Calculated properties

312 MAX phase Ti3C2Ge, -0.8% biaxial strain in the (0001) plane
functional: DFT-PBEsol
phonon-limited basal-plane resistivity at 300 K: 13.75 micro-ohm cm
ρc (phonon-limited, 300 K): 19.25 micro-ohm cm
electron-phonon coupling constant λ: 0.270
electronic mean free path ℓ at 300 K: 11.23 nm
measured: unstrained Ti3C2Ge (MAX phase, P63/mmc): resistivity 28 μΩ cm (300 K, residual resistivity ratio 5.6)

Nb6VZn [I4/mmm]
functional: DFT-PBEsol
remark: doubtful
phonon-limited basal-plane resistivity at 300 K: 52.92 micro-ohm cm
ρc (phonon-limited, 300 K): 104.1 micro-ohm cm
electron-phonon coupling constant λ: 1.363
electronic mean free path ℓ at 300 K: 1.410 nm

TaV2 [I4/mmm, no. 139], on the lattice of ZrV2
functional: DFT-r2SCAN
remark: doubtful
phonon-limited basal-plane resistivity at 300 K: 60.44 micro-ohm cm
ρc (phonon-limited, 300 K): 120.4 micro-ohm cm
electron-phonon coupling constant λ: 2.136
electronic mean free path ℓ at 300 K: 0.911 nm

Ti5MoSi2 [P-4m2, no. 115]
functional: DFT-PBEsol
remark: doubtful
phonon-limited basal-plane resistivity at 300 K: 100.3 micro-ohm cm
ρc (phonon-limited, 300 K): 138.0 micro-ohm cm
electron-phonon coupling constant λ: 1.073
electronic mean free path ℓ at 300 K: 1.070 nm

Zr3Nb3Ir2 [R32, no. 155], on the lattice of Ti3Nb3Ir2
functional: DFT-r2SCAN
phonon-limited basal-plane resistivity at 300 K: 26.99 micro-ohm cm
ρc (phonon-limited, 300 K): 26.18 micro-ohm cm
electron-phonon coupling constant λ: 0.452
electronic mean free path ℓ at 300 K: 4.675 nm

SrAg2Al3 [P6/mmm]
functional: DFT-r2SCAN
phonon-limited basal-plane resistivity at 300 K: 13.09 micro-ohm cm
ρc (phonon-limited, 300 K): 8.737 micro-ohm cm
electron-phonon coupling constant λ: 0.300
electronic mean free path ℓ at 300 K: 15.69 nm

BaNiSn3 [I4mm]
functional: DFT-r2SCAN
phonon-limited basal-plane resistivity at 300 K: 18.85 micro-ohm cm
ρc (phonon-limited, 300 K): 26.90 micro-ohm cm
electron-phonon coupling constant λ: 0.329
electronic mean free path ℓ at 300 K: 10.17 nm

CdAg [R-3m]
functional: DFT-r2SCAN
phonon-limited basal-plane resistivity at 300 K: 4.316 micro-ohm cm
ρc (phonon-limited, 300 K): 4.187 micro-ohm cm
electron-phonon coupling constant λ: 0.295
electronic mean free path ℓ at 300 K: 22.82 nm
measured: CdAg (Pm-3m): resistivity 6.6 μΩ cm (298 K)

V3Mo3Ge2Si [P-62m, no. 189], on the lattice of Ti3Mo3Ge2Si
functional: DFT-PBEsol
phonon-limited basal-plane resistivity at 300 K: 218.0 micro-ohm cm
ρc (phonon-limited, 300 K): 97.92 micro-ohm cm
electron-phonon coupling constant λ: 0.657
electronic mean free path ℓ at 300 K: 1.707 nm

LaAuZn2Sn [I4mm]
functional: DFT-r2SCAN
phonon-limited basal-plane resistivity at 300 K: 26.70 micro-ohm cm
ρc (phonon-limited, 300 K): 32.75 micro-ohm cm
electron-phonon coupling constant λ: 0.593
electronic mean free path ℓ at 300 K: 6.101 nm

NbW6 [R-3m, no. 166]
functional: DFT-r2SCAN
phonon-limited basal-plane resistivity at 300 K: 4.791 micro-ohm cm
ρc (phonon-limited, 300 K): 4.647 micro-ohm cm
electron-phonon coupling constant λ: 0.199
electronic mean free path ℓ at 300 K: 23.20 nm

LaRu2Ga2B [P4/mmm, no. 123]
functional: DFT-r2SCAN
phonon-limited basal-plane resistivity at 300 K: 26.59 micro-ohm cm
ρc (phonon-limited, 300 K): 26.69 micro-ohm cm
electron-phonon coupling constant λ: 0.164
electronic mean free path ℓ at 300 K: 12.50 nm

Ta2CB [P-3m1, no. 164]
functional: DFT-r2SCAN
phonon-limited basal-plane resistivity at 300 K: 68.53 micro-ohm cm
ρc (phonon-limited, 300 K): 61.29 micro-ohm cm
electron-phonon coupling constant λ: 1.014
electronic mean free path ℓ at 300 K: 2.418 nm

Ni2Si [P4/nmm]
functional: DFT-r2SCAN
phonon-limited basal-plane resistivity at 300 K: 15.29 micro-ohm cm
ρc (phonon-limited, 300 K): 19.72 micro-ohm cm
electron-phonon coupling constant λ: 0.168
electronic mean free path ℓ at 300 K: 16.77 nm
measured: Ni2Si (orthorhombic, Pnma): resistivity 25 μΩ cm (approximate)

MgAg6Al [P-6m2]
functional: DFT-r2SCAN
phonon-limited basal-plane resistivity at 300 K: 7.671 micro-ohm cm
ρc (phonon-limited, 300 K): 5.108 micro-ohm cm
electron-phonon coupling constant λ: 0.302
electronic mean free path ℓ at 300 K: 18.68 nm

MgZrGa2 [P4/mmm, no. 123]
functional: DFT-r2SCAN
phonon-limited basal-plane resistivity at 300 K: 9.685 micro-ohm cm
ρc (phonon-limited, 300 K): 8.128 micro-ohm cm
electron-phonon coupling constant λ: 0.222
electronic mean free path ℓ at 300 K: 17.29 nm